First-principles data

## VWO4 (Pc)
PBE results
unit-cell parameter a: 4.940 Å
lattice parameter b: 4.929 Å
cell parameter along the c axis: 5.156 Å
density ρ: 8.088 g/cc
average distance from each atom to its closest neighbor: 2.005 Å
cell angle beta (conventional cell): 102.2 deg

## In₂GaP₂As (#156), Si_As center (next to 3 Ga and 1 In), doped with 16.7% silicon
PBEsol results
unit-cell parameter a: 4.077 Å
cell parameter along the c axis: 20.34 Å
mean dopant–neighbour distance over the 4 closest atoms: 2.452 Å
volumetric strain based on volume per atom: -0.359 %

## GdScO3 (P-3m1)
PBE results
unit-cell parameter a: 3.587 Å
cell parameter along the c axis: 23.03 Å
density ρ: 6.477 g/cc
average distance from each atom to its closest neighbor: 2.225 Å
average distance from Gd to its 7 nearest neighbors: 2.390 Å
observed: GdScO3 (perovskite, Pnma): density 6.638 g/cm³ (from unit-cell volume)

## ordered AlP₀.₅Sb₀.₅ (#115)
PBEsol results
unit-cell parameter a: 4.105 Å
cell parameter along the c axis: 5.828 Å

## GeSi2 (P3m1)
LDA results
unit-cell parameter a: 3.871 Å
cell parameter along the c axis: 18.94 Å

## GeSb₂S₄, two-dimensional structure
rev-vdW-DF2 results
unit-cell parameter a: 3.841 Å
distance between the outermost atomic planes: 10.06 Å

## ordered Sn₀.₅Ge₀.₅O₂ (#119)
PBE results
unit-cell parameter a: 3.921 Å
cell parameter along the c axis: 9.816 Å
density ρ: 5.619 g/cc
average distance from each atom to its closest neighbor: 1.946 Å
average distance from Sn to its 6 nearest neighbors: 2.062 Å

## YGaSe₃ (#156)
PBE+D3(BJ) results
unit-cell parameter a: 4.003 Å
cell parameter along the c axis: 9.410 Å

## Heusler LuAu₂In, Ag_Au center, 1 in every 16 substituted
r²SCAN results
unit-cell parameter a: 6.864 Å
mean dopant–neighbour distance over the 8 closest atoms: 3.006 Å
volumetric strain based on volume per atom: 0.055 %

## GeSi₂N₄ (#6)
PBEsol results
unit-cell parameter a: 7.763 Å
lattice parameter b: 2.965 Å
cell parameter along the c axis: 7.768 Å

## PbZnSSe (P3m1)
PBE+D3(BJ) results
unit-cell parameter a: 3.913 Å
cell parameter along the c axis: 15.16 Å

## ordered Ga₀.₅Al₁.₅O₃ (#146), Pb_Al center (site 2 of 3), 1 in every 12 substituted
PBEsol results
unit-cell parameter a: 4.918 Å
cell parameter along the c axis: 13.20 Å
mean dopant–neighbour distance over the 6 closest atoms: 2.262 Å
volumetric strain based on volume per atom: 4.191 %

## Ge2Si (C2/m), Ga substituting for Ge (next to 3 Ge and 1 Si), under +0.5% of biaxial strain in the (001) plane ({311} on the underlying cubic axes), 1 in 24
PBEsol results
unit-cell parameter a: 13.14 Å
lattice parameter b: 3.986 Å
cell parameter along the c axis: 5.574 Å
mean dopant–neighbour distance over the 4 closest atoms: 2.433 Å
volumetric strain based on volume per atom: -0.063 %

## Tl₂ZnGeSe₄ (#121)
PBEsol results
unit-cell parameter a: 7.917 Å
cell parameter along the c axis: 6.392 Å
density ρ: 7.152 g/cc
average distance from each atom to its closest neighbor: 2.603 Å
minimum atomic pair distance r_min: 2.389 Å

## HfZrTiN₃ (#156), S_N center (next to 3 Hf and 3 Zr), doped with 16.7% sulfur
PBEsol results
unit-cell parameter a: 3.171 Å
cell parameter along the c axis: 8.068 Å
mean dopant–neighbour distance over the 6 closest atoms: 2.631 Å
volumetric strain based on volume per atom: 7.951 %

## β-Sn (I41/amd), Al substituting for Sn, 12.5% Al
PBE results
unit-cell parameter a: 5.860 Å
cell parameter along the c axis: 3.164 Å
mean dopant–neighbour distance over the 6 closest atoms: 2.966 Å
volumetric strain based on volume per atom: -4.334 %